Computed values

* monoclinic HfO2 (P2_1/c), nitrogen dopant on an oxygen site next to a tantalum dopant on a hafnium site, charge -1, spin 1/2, on the O site with 4 Hf at a mean 2.20 Å, about C1 symmetry, nucleus: Ta with 6 O at 2.05 to 2.24 Å and 1 N at 2.12 Å, part of the defect and with the most spin: HSE06 (remark: transition-metal guests' couplings missed their lab check; the orbital term is left out, and may be large; the isotropic part lacks core polarization; in a test radical the isotropic part was over 25% off the all-electron value) axial ¹⁸¹Ta hyperfine coupling b (A∥ = a + 2b) -66.6 MHz